Relaxed structures from a DFT study of these cases:
- an As vacancy with added H near the interface of Al2O3 on Ga-terminated GaAs(001)
- an As vacancy near the interface of Al2O3 on Ga-terminated GaAs(001)

They can include metastable forms and reference structures, such as a clean host or a free molecule. Learned potentials proposed many of the starting structures, and made any amorphous part.

A periodic cell (Al56As47Ga56H3O95, charge +4), relaxed in HSE06:
257
Lattice="11.3358 0 0 0 11.3358 0 -0.0466 0.1965 31.2178" pbc="T T T"
Ga 8.64 8.719 0.17
Ga 2.581 8.842 0.238
Ga 8.182 2.753 0.269
Ga 0.11 11.286 0.303
Ga 5.276 0.501 0.429
Ga 5.712 5.438 0.384
Ga 2.955 3.027 0.837
As 9.806 4.323 1.4
As 7.009 7.279 1.434
As 1.261 7.172 1.475
As 4.097 10.115 1.675
As 9.884 10.086 1.736
As 1.353 1.488 1.774
As 6.953 1.475 1.863
As 4.371 4.436 2.084
Ga 8.428 5.788 2.878
Ga 11.223 3.015 2.974
Ga 2.676 5.883 3.047
Ga 5.593 8.647 2.953
Ga 11.29 8.566 3.027
Ga 2.759 0.125 3.194
Ga 8.443 0.073 3.173
Ga 5.729 2.952 3.372
As 9.826 7.166 4.416
As 4.154 7.283 4.439
As 9.844 1.605 4.476
As 1.31 4.39 4.451
As 1.317 10.011 4.509
As 6.98 9.99 4.498
As 4.178 1.534 4.606
As 7.143 4.48 4.558
Ga 5.578 5.847 5.844
Ga 5.608 0.101 5.936
Ga 11.253 0.146 5.858
Ga 2.722 2.991 5.905
Ga 8.489 3.01 5.937
Ga 11.245 5.799 5.864
Ga 8.426 8.579 5.857
Ga 2.768 8.654 5.904
As 1.317 1.548 7.327
As 7.029 1.571 7.306
As 4.172 4.42 7.286
As 1.336 7.222 7.3
As 6.988 7.222 7.322
As 9.838 10.044 7.267
As 4.167 10.055 7.35
As 9.877 4.41 7.366
Ga 2.745 0.137 8.722
Ga 8.458 0.147 8.668
Ga 5.574 2.978 8.676
Ga 11.258 2.966 8.74
Ga 2.76 5.819 8.695
Ga 8.421 5.823 8.713
Ga 5.582 8.643 8.719
Ga 11.255 8.65 8.688
As 4.165 1.563 10.131
As 1.347 4.399 10.12
As 7 4.386 10.121
As 9.835 7.256 10.146
As 7.037 10.08 10.095
As 9.84 1.526 10.169
As 4.142 7.262 10.158
As 1.319 10.055 10.17
Ga 5.617 0.128 11.461
Ga 2.71 2.953 11.506
Ga 8.402 2.962 11.514
Ga 5.598 5.841 11.474
Ga 11.264 5.816 11.496
Ga 8.436 8.718 11.517
Ga 11.285 0.155 11.59
Ga 2.687 8.621 11.596
As 4.113 4.446 12.83
As 9.883 4.347 12.893
As 7.08 7.245 12.932
As 4.188 10.125 12.946
As 1.351 1.574 13.047
As 6.908 1.574 12.994
As 1.241 7.192 13.058
As 9.858 10.052 13.077
Ga 5.302 8.355 14.093
Ga 8.687 0.494 14.192
Ga 5.454 3.099 14.268
Ga 2.681 5.676 14.336
Ga 8.571 5.822 14.257
Ga 2.851 0.198 14.425
Ga 11.257 3.036 14.423
Ga 11.287 8.675 14.561
As 6.981 4.512 15.504
As 3.935 1.947 15.849
As 4.048 7.14 15.751
As 1.565 10.036 15.825
As 1.355 4.332 15.947
As 9.814 7.06 15.936
As 9.822 1.679 15.976
Ga 0.096 0.159 17.04
Ga 5.472 5.658 16.973
Ga 5.71 1.129 17.103
Ga 8.222 3.263 17.079
Ga 0.261 5.967 17.367
Ga 2.731 8.424 17.37
H 6.564 7.829 17.489
Ga 2.218 2.781 17.691
O 5.514 10.827 17.671
O 6.992 2.142 17.975
H 4.846 4.662 17.979
Ga 8.677 6.513 18.007
O 6.62 7.026 18.028
O 1.061 7.604 17.976
O 1.198 1.245 18.226
O 8.823 4.585 18.3
O 10.925 10.385 18.399
O 4.044 8.448 18.699
O 0.057 4.891 18.9
Al 0.153 8.812 18.996
O 2.698 3.876 19.113
O 9.701 7.503 19.152
O 1.754 9.823 19.434
Al 5.535 10.618 19.362
Al 0.954 11.407 19.641
Al 9.972 3.971 19.696
Al 7.108 2.178 19.782
Al 5.81 7.582 19.849
O 6.502 9.279 19.93
O 8.935 2.374 20.04
O 6.704 0.47 20.112
Al 3.197 9.063 20.139
O 6.425 3.771 20.184
Al 4.319 4.004 20.202
Al 1.302 4.494 20.231
O 4.875 5.884 20.234
O 4.103 10.688 20.445
O 7.382 6.827 20.475
O 4.356 2.297 20.595
O 0.187 3.082 20.581
O 2.234 7.532 20.709
O 10.815 11.411 20.73
Al 8.986 7.626 20.784
O 11.21 8.66 20.769
Al 7.284 5.118 20.947
O 1.907 0.869 21.016
O 9.101 4.895 20.958
Al 7.406 10.447 21.145
O 4.574 8.184 21.166
O 8.765 9.313 21.22
Al 3.685 0.89 21.312
Al 9.678 1.318 21.251
O 2.892 4.81 21.35
Al 3.576 6.557 21.265
O 0.375 5.529 21.461
Al 0.682 7.282 21.555
Al 10.348 9.957 21.68
Al 0.921 2.06 21.872
O 8.508 0.317 22.069
O 9.842 7.082 22.286
Al 10.088 5.248 22.445
O 6.783 5.145 22.625
Al 5.175 9.052 22.606
O 6.401 10.321 22.634
O 10.686 1.763 22.66
O 1.939 2.947 22.968
O 4.033 0.639 23.084
O 3.589 6.613 23.07
O 6.674 2.055 23.196
Al 2.851 4.519 23.209
O 1.021 7.654 23.23
O 6.226 7.745 23.217
O 9.047 3.787 23.333
O 10.809 9.867 23.343
Al 5.425 6.075 23.469
O 3.693 9.301 23.543
Al 7.267 3.698 23.563
O 4.565 4.398 23.591
Al 7.674 0.242 23.698
Al 10.662 7.451 23.978
Al 2.6 7.873 24.03
Al 5.285 1.443 24.087
Al 9.835 2.389 24.068
O 10.766 5.663 24.064
O 1.553 0.694 24.236
Al 7.347 8.572 24.322
Al 3.071 10.892 24.3
O 8.31 10.038 24.44
Al 0.431 10.702 24.529
Al 1.527 2.644 24.724
O 8.735 1.281 24.815
O 2.004 4.503 24.809
O 8.86 7.666 24.801
O 1.811 9.647 25.009
O 6.417 0.372 25.089
O 11.122 2.992 25.066
O 6.795 4.119 25.181
O 5.305 6.195 25.186
O 4.582 2.514 25.282
Al 4.993 4.316 25.38
Al 10.907 4.715 25.504
Al 9.57 9.374 25.549
O 11.053 8.179 25.618
O 2.329 7.156 25.694
O 6.167 8.869 25.668
O 4.013 11.353 25.751
O 10.652 10.784 25.884
Al 1.338 8.496 26.327
Al 5.639 10.476 26.324
Al 7.769 1.105 26.395
O 2.011 2.225 26.414
O 9.381 5.114 26.352
Al 5.86 7.265 26.425
Al 3.695 1.659 26.502
Al 2.266 5.438 26.472
Al 8.971 7.05 26.608
O 3.844 4.644 26.66
Al 7.599 4.528 26.753
O 0.538 5.133 26.9
O 7.348 6.471 26.874
O 7.932 2.73 27.007
O 8.892 8.889 27.104
O 6.67 11.448 27.534
O 4.639 7.205 27.649
Al 10.534 11.091 27.622
O 9.041 0.645 27.82
Al 0.84 2.295 27.811
O 6.054 4.487 27.793
O 2.085 9.067 27.814
O 4.768 9.833 27.783
O 0.685 0.563 28.095
O 4.35 1.628 28.109
O 10.635 3.11 28.058
O 9.934 6.892 28.077
Al 10.348 5.127 28.159
Al 4.451 5.477 28.197
Al 8.973 2.613 28.437
O 2.645 5.64 28.43
Al 3.727 8.516 28.406
O 11.01 9.687 28.537
O 8.552 4.473 28.732
Al 4.8 11.286 28.739
Al 9.657 8.549 28.809
Al 1.427 10.382 28.963
O 1.912 2.92 29.067
Al 7.678 11.431 29.189
Al 6.856 4.772 29.317
O 3.028 11.326 29.307
Al 3.17 1.759 29.464
Al 1.705 4.715 29.573
O 0.023 5.288 29.661
O 8.406 9.825 29.704
O 5.369 5.729 29.779
O 8.24 1.84 29.884
O 5.999 11.435 30.026
O 3.53 8.474 30.086
H 10.711 0.943 30.373
O 9.782 7.748 30.512
O 1.18 10.173 30.732
O 4.01 2.038 30.965
O 6.953 4.287 30.987
O 2.253 4.627 31.162
Ga 10.836 6.291 31.171

A periodic cell (Al56As47Ga56H3O95, charge +3, net moment 1 μB), relaxed in HSE06:
257
Lattice="11.3358 0 0 0 11.3358 0 -0.0466 0.1965 31.2178" pbc="T T T"
Ga 8.641 8.717 0.173
Ga 2.577 8.841 0.239
Ga 8.181 2.754 0.271
Ga 0.109 11.286 0.306
Ga 5.274 0.5 0.432
Ga 5.712 5.438 0.383
Ga 2.954 3.027 0.84
As 9.807 4.321 1.402
As 7.011 7.277 1.436
As 1.261 7.17 1.477
As 4.096 10.112 1.676
As 9.886 10.084 1.738
As 1.354 1.486 1.777
As 6.953 1.473 1.863
As 4.372 4.435 2.084
Ga 8.43 5.786 2.888
Ga 11.225 3.012 2.983
Ga 5.595 8.646 2.961
Ga 11.293 8.565 3.036
Ga 2.679 5.883 3.056
Ga 2.761 0.123 3.202
Ga 8.444 0.071 3.18
Ga 5.731 2.951 3.378
As 9.831 7.164 4.421
As 4.159 7.282 4.444
As 9.845 1.602 4.48
As 1.314 4.389 4.456
As 1.321 10.009 4.516
As 6.983 9.988 4.505
As 4.181 1.532 4.61
As 7.146 4.477 4.564
Ga 5.611 0.1 5.95
Ga 11.254 0.144 5.871
Ga 2.729 2.99 5.918
Ga 8.492 3.005 5.95
Ga 5.584 5.848 5.859
Ga 11.252 5.799 5.877
Ga 8.432 8.577 5.872
Ga 2.775 8.654 5.917
As 1.323 1.546 7.332
As 7.035 1.566 7.316
As 4.18 4.418 7.294
As 1.345 7.221 7.307
As 6.995 7.221 7.333
As 9.843 10.041 7.278
As 9.882 4.406 7.369
As 4.173 10.054 7.361
Ga 2.746 0.135 8.74
Ga 8.454 0.134 8.689
Ga 5.586 2.98 8.694
Ga 2.775 5.825 8.713
Ga 8.428 5.816 8.729
Ga 5.594 8.647 8.743
Ga 11.271 8.653 8.706
Ga 11.266 2.965 8.752
As 4.173 1.561 10.135
As 1.358 4.399 10.123
As 7.003 4.391 10.137
As 9.848 7.253 10.144
As 7.044 10.076 10.124
As 9.846 1.521 10.169
As 4.155 7.264 10.17
As 1.338 10.047 10.191
Ga 5.585 0.105 11.494
Ga 2.722 2.954 11.514
Ga 8.411 2.956 11.521
Ga 11.277 5.818 11.505
Ga 5.624 5.872 11.511
Ga 8.429 8.669 11.543
Ga 11.288 0.149 11.598
Ga 2.737 8.636 11.641
As 4.123 4.456 12.825
As 9.896 4.342 12.892
As 1.358 1.571 13.043
As 6.91 1.569 12.985
As 7.048 7.271 12.97
As 4.244 10.071 12.997
As 1.256 7.199 13.058
As 9.864 10.036 13.071
Ga 8.653 0.443 14.2
Ga 8.572 5.845 14.215
Ga 5.47 3.11 14.257
Ga 2.725 5.718 14.343
Ga 2.88 0.18 14.384
Ga 11.27 3.035 14.423
Ga 5.719 8.738 14.465
Ga 11.31 8.687 14.566
As 7 4.519 15.493
As 4.136 7.184 15.676
As 3.939 1.949 15.819
As 1.611 10.026 15.829
As 1.373 4.346 15.935
As 9.826 7.055 15.922
As 9.833 1.659 15.954
Ga 5.448 5.652 16.944
Ga 0.134 0.161 17.015
Ga 8.232 3.244 17.049
Ga 5.704 1.123 17.077
Ga 2.811 8.333 17.333
Ga 0.262 5.971 17.357
H 6.566 7.804 17.433
Ga 2.23 2.791 17.665
O 5.426 10.86 17.714
O 7.002 2.119 17.957
H 4.872 4.637 17.97
Ga 8.66 6.501 17.971
O 6.619 7.027 18.013
O 1.1 7.596 17.98
O 1.212 1.257 18.219
O 8.816 4.566 18.283
O 10.973 10.4 18.4
O 4.079 8.406 18.733
O 0.049 4.892 18.895
Al 0.243 8.84 18.985
O 2.691 3.875 19.11
O 9.659 7.457 19.151
Al 5.525 10.65 19.391
O 1.784 9.842 19.458
Al 0.954 11.42 19.628
Al 9.952 3.985 19.68
Al 7.118 2.183 19.758
Al 5.771 7.605 19.8
O 6.486 9.3 19.942
O 8.935 2.376 20.039
O 6.705 0.486 20.128
Al 3.209 9.057 20.148
O 6.416 3.762 20.17
Al 4.3 4.001 20.185
Al 1.288 4.492 20.218
O 4.854 5.862 20.231
O 7.326 6.841 20.483
O 4.107 10.682 20.491
O 4.334 2.307 20.621
O 0.174 3.084 20.582
O 2.229 7.529 20.707
O 11.214 8.656 20.739
O 10.811 11.412 20.726
Al 8.944 7.616 20.763
O 9.069 4.904 20.947
Al 7.244 5.128 20.929
O 1.897 0.873 21.021
Al 7.405 10.448 21.145
Al 9.674 1.318 21.247
O 4.567 8.171 21.175
O 8.762 9.312 21.208
Al 3.669 0.894 21.326
Al 3.567 6.547 21.26
O 2.864 4.809 21.354
O 0.352 5.529 21.451
Al 0.67 7.278 21.537
Al 10.35 9.944 21.654
Al 0.911 2.068 21.865
O 8.505 0.319 22.072
O 9.822 7.092 22.273
Al 10.067 5.258 22.426
O 6.761 5.141 22.617
Al 5.17 9.053 22.597
O 6.407 10.315 22.646
O 10.681 1.761 22.662
O 1.93 2.941 22.974
O 4.024 0.641 23.098
O 3.579 6.607 23.07
O 6.668 2.054 23.2
Al 2.837 4.517 23.205
O 1.011 7.652 23.216
O 6.213 7.746 23.225
O 9.036 3.789 23.325
O 10.8 9.855 23.328
Al 5.412 6.077 23.465
O 3.689 9.301 23.544
Al 7.257 3.7 23.552
O 4.549 4.395 23.597
Al 7.667 0.247 23.694
Al 10.648 7.459 23.957
Al 2.59 7.871 24.018
Al 5.279 1.447 24.089
Al 9.824 2.393 24.061
O 10.746 5.669 24.051
O 1.544 0.689 24.244
Al 7.335 8.586 24.312
Al 3.064 10.888 24.303
O 8.304 10.047 24.447
Al 0.419 10.696 24.513
Al 1.513 2.638 24.722
O 8.728 1.285 24.815
O 1.984 4.505 24.807
O 8.847 7.674 24.797
O 1.8 9.642 24.999
O 6.41 0.374 25.092
O 11.11 2.994 25.065
O 6.791 4.119 25.175
O 5.299 6.193 25.185
O 4.581 2.512 25.291
Al 4.988 4.316 25.378
Al 10.905 4.722 25.49
Al 9.56 9.371 25.545
O 11.042 8.174 25.61
O 2.321 7.155 25.687
O 6.162 8.873 25.671
O 4.002 11.349 25.76
O 10.648 10.778 25.876
O 9.376 5.115 26.345
Al 1.328 8.494 26.317
Al 5.632 10.478 26.324
Al 7.762 1.105 26.39
O 2.004 2.227 26.413
Al 5.857 7.265 26.419
Al 3.687 1.657 26.503
Al 2.257 5.438 26.463
Al 8.966 7.05 26.6
Al 7.595 4.529 26.746
O 3.835 4.645 26.655
O 0.529 5.137 26.895
O 7.343 6.472 26.872
O 7.923 2.729 27.006
O 8.888 8.889 27.104
O 6.664 11.449 27.535
O 4.635 7.206 27.644
Al 10.528 11.087 27.613
O 9.037 0.644 27.814
Al 0.833 2.292 27.808
O 6.047 4.488 27.787
O 2.078 9.066 27.804
O 4.764 9.833 27.785
O 0.678 0.561 28.09
O 4.344 1.629 28.11
O 10.63 3.109 28.056
O 9.928 6.892 28.073
Al 10.344 5.128 28.152
Al 4.444 5.478 28.192
Al 8.967 2.613 28.432
O 2.638 5.639 28.427
Al 3.719 8.516 28.4
O 11.005 9.685 28.534
O 8.546 4.473 28.725
Al 4.796 11.287 28.74
Al 9.651 8.547 28.807
Al 1.42 10.379 28.959
O 1.904 2.918 29.064
Al 7.674 11.431 29.187
Al 6.85 4.771 29.312
O 3.021 11.325 29.303
Al 3.163 1.758 29.465
Al 1.699 4.713 29.57
O 0.018 5.288 29.656
O 8.403 9.825 29.704
O 5.364 5.726 29.775
O 8.236 1.839 29.88
O 5.995 11.434 30.026
O 3.518 8.474 30.078
H 10.713 0.942 30.372
O 9.78 7.747 30.509
O 1.176 10.171 30.729
O 4.007 2.036 30.964
O 6.953 4.286 30.98
O 2.251 4.622 31.157
Ga 10.835 6.289 31.173

A periodic cell (Al56As47Ga56H3O95, charge +1, net moment 1 μB), relaxed in HSE06:
257
Lattice="11.3358 0 0 0 11.3358 0 -0.0466 0.1965 31.2178" pbc="T T T"
Ga 8.623 8.724 0.159
Ga 2.579 8.849 0.205
Ga 8.149 2.774 0.299
Ga 0.097 11.287 0.29
Ga 5.242 0.511 0.42
Ga 5.676 5.471 0.4
Ga 2.919 3.039 0.82
As 9.782 4.344 1.402
As 1.243 7.194 1.468
As 6.987 7.297 1.45
As 4.065 10.124 1.67
As 9.858 10.095 1.728
As 1.317 1.502 1.768
As 6.91 1.479 1.87
As 4.328 4.442 2.085
Ga 8.396 5.794 2.906
Ga 11.181 3.018 2.995
Ga 11.255 8.572 3.041
Ga 5.555 8.659 2.978
Ga 2.635 5.888 3.071
Ga 2.715 0.129 3.2
Ga 8.401 0.072 3.187
Ga 5.679 2.953 3.392
As 9.789 7.172 4.431
As 9.793 1.607 4.488
As 1.261 4.396 4.469
As 4.109 7.291 4.455
As 1.273 10.018 4.522
As 6.932 10.001 4.521
As 4.127 1.531 4.619
As 7.096 4.481 4.573
Ga 11.193 0.141 5.893
Ga 2.669 2.984 5.939
Ga 5.527 5.847 5.882
Ga 11.191 5.795 5.909
Ga 8.371 8.576 5.891
Ga 2.712 8.654 5.942
Ga 5.543 0.1 5.988
Ga 8.43 3.002 5.977
As 1.257 1.543 7.345
As 6.96 1.575 7.344
As 4.115 4.416 7.306
As 1.274 7.225 7.33
As 6.933 7.221 7.349
As 9.769 10.041 7.29
As 9.814 4.404 7.397
As 4.103 10.043 7.395
Ga 8.366 0.119 8.722
Ga 5.511 2.993 8.747
Ga 2.699 5.811 8.739
Ga 11.176 8.645 8.743
Ga 2.658 0.123 8.783
Ga 11.193 2.948 8.788
Ga 8.35 5.813 8.775
Ga 5.521 8.624 8.792
As 1.278 4.395 10.146
As 9.755 1.51 10.179
As 4.09 1.556 10.151
As 6.924 4.41 10.19
As 4.085 7.214 10.203
As 9.76 7.246 10.192
As 1.213 10.048 10.216
As 6.96 10.059 10.158
Ga 5.519 0.125 11.54
Ga 8.327 2.936 11.56
Ga 2.649 2.957 11.55
Ga 5.532 5.845 11.637
Ga 11.189 5.796 11.562
Ga 2.619 8.595 11.615
Ga 8.349 8.673 11.622
Ga 11.128 0.121 11.669
As 4.088 4.344 12.938
As 9.787 4.334 12.936
As 4.071 10.063 12.92
As 1.215 1.597 13.016
As 6.869 1.57 12.994
As 1.203 7.163 13.078
As 6.933 7.316 13.077
As 9.682 10.069 13.159
Ga 2.743 0.229 14.321
Ga 8.4 5.769 14.294
Ga 5.359 2.894 14.424
Ga 2.686 5.663 14.382
Ga 8.206 0.199 14.537
Ga 11.162 3.007 14.489
Ga 11.155 8.637 14.527
Ga 5.449 8.752 14.485
As 6.884 4.413 15.609
As 4.091 7.1 15.734
As 1.443 10.04 15.703
As 4.143 1.4 15.947
As 9.859 6.92 15.873
Ga 5.973 10.821 15.939
As 9.728 1.618 15.961
As 1.413 4.229 15.966
Ga 0.049 0.153 17.015
Ga 5.577 5.775 17.129
Ga 8.255 3.235 17.154
Ga 2.687 8.43 17.152
Ga 0.331 5.945 17.346
Ga 2.398 2.615 17.629
O 6.307 11.034 17.697
H 6.838 1.253 17.836
Ga 8.668 6.559 17.935
O 1.053 7.66 17.855
O 6.803 6.913 18.083
O 1.226 1.186 18.191
O 7.022 2.181 18.159
H 4.875 4.822 18.196
O 8.932 4.565 18.331
O 3.988 8.788 18.42
O 10.953 10.399 18.443
O 0.108 5.072 18.99
O 9.785 7.606 19.031
Al 0.126 8.758 18.956
O 2.801 3.764 19.075
Al 5.766 10.719 19.267
O 1.683 9.814 19.592
Al 0.919 11.414 19.61
Al 10.077 3.992 19.711
Al 6.241 7.521 19.69
Al 3.33 9.438 19.866
Al 7.045 2.232 19.95
Al 4.391 3.899 20.113
O 6.396 9.264 20.1
O 4.221 10.947 20.148
O 8.897 2.404 20.175
O 6.427 3.917 20.223
Al 1.458 4.73 20.191
O 6.829 0.457 20.254
O 0.253 3.106 20.435
O 5.093 6.348 20.37
O 1.939 6.723 20.39
O 7.679 6.87 20.525
O 4.637 2.249 20.596
Al 9.246 7.694 20.726
O 11.201 8.555 20.775
O 10.842 11.415 20.788
O 1.961 0.939 20.96
O 9.205 4.849 21.026
Al 7.427 5.18 20.971
Al 3.54 6.679 21.11
Al 3.733 0.943 21.237
O 3.887 8.511 21.248
Al 9.68 1.317 21.288
O 3.184 4.736 21.256
O 8.828 9.331 21.264
Al 7.44 10.432 21.269
Al 0.635 7.069 21.561
Al 10.444 9.935 21.686
Al 0.962 2.176 21.756
O 0.472 5.266 21.758
O 8.545 0.326 22.182
O 10.013 7.033 22.242
Al 10.143 5.181 22.534
Al 5.015 9.059 22.516
O 10.741 1.855 22.636
O 6.889 5.188 22.645
O 6.421 10.19 22.746
O 2.013 2.97 22.911
O 4.074 0.591 23.024
O 3.537 6.574 22.968
Al 2.916 4.57 23.088
O 6.121 7.76 23.053
O 6.711 2.08 23.204
O 1.074 7.676 23.171
Al 5.431 6.09 23.323
O 9.078 3.823 23.433
O 10.824 9.841 23.376
O 4.634 4.404 23.503
Al 7.293 3.738 23.584
O 3.734 9.28 23.727
Al 7.729 0.389 23.774
Al 10.699 7.523 23.947
Al 5.273 1.47 24.044
Al 2.641 7.819 23.987
Al 9.907 2.423 24.076
Al 7.251 8.775 24.095
O 1.58 0.729 24.236
O 10.739 5.746 24.16
Al 3.068 10.889 24.32
O 8.295 10.168 24.47
Al 0.434 10.754 24.538
Al 1.601 2.702 24.666
O 8.825 7.796 24.694
O 2.116 4.531 24.756
O 8.775 1.39 24.885
O 6.426 0.472 25.113
O 11.193 3.044 25.058
O 5.276 6.239 25.062
O 1.777 9.72 25.059
O 4.522 2.555 25.199
O 6.763 4.117 25.197
Al 4.961 4.368 25.28
Al 10.892 4.74 25.538
Al 9.533 9.416 25.495
O 11.031 8.197 25.622
O 6.154 8.93 25.564
O 2.328 7.171 25.669
O 4.031 11.405 25.74
O 10.622 10.83 25.864
Al 5.857 7.311 26.29
Al 1.333 8.513 26.298
Al 5.643 10.51 26.282
Al 7.764 1.169 26.436
O 2.026 2.276 26.392
O 9.368 5.11 26.389
Al 2.302 5.448 26.424
Al 3.702 1.71 26.472
Al 8.959 7.116 26.528
O 3.904 4.688 26.64
Al 7.569 4.572 26.737
O 7.338 6.505 26.761
O 0.576 5.137 26.897
O 7.906 2.785 27.074
O 8.878 8.932 27.073
O 6.648 11.485 27.544
O 4.677 7.251 27.578
Al 10.517 11.12 27.599
O 4.772 9.864 27.745
O 9.025 0.675 27.833
Al 0.836 2.332 27.767
O 6.094 4.556 27.839
O 2.079 9.073 27.799
O 9.901 6.93 28.031
O 0.674 0.596 28.06
O 4.363 1.683 28.08
O 10.629 3.136 28.055
Al 10.323 5.172 28.164
Al 4.5 5.537 28.175
O 2.69 5.671 28.409
Al 3.74 8.541 28.364
Al 8.971 2.67 28.482
O 10.996 9.72 28.522
Al 4.824 11.33 28.688
O 8.59 4.518 28.827
Al 9.637 8.579 28.774
Al 1.426 10.41 28.925
O 1.908 2.951 29.031
O 3.032 11.359 29.244
Al 7.673 11.461 29.197
Al 3.168 1.789 29.425
Al 6.882 4.836 29.36
Al 1.716 4.752 29.529
O 0.037 5.348 29.634
O 8.388 9.845 29.693
O 5.397 5.822 29.786
O 8.235 1.861 29.908
O 3.537 8.494 30.048
O 5.983 11.463 30.017
H 10.699 0.931 30.349
O 9.761 7.761 30.483
O 1.191 10.199 30.699
O 3.977 2.048 30.947
O 6.902 4.293 31.011
O 2.248 4.64 31.124
Ga 10.828 6.312 31.164
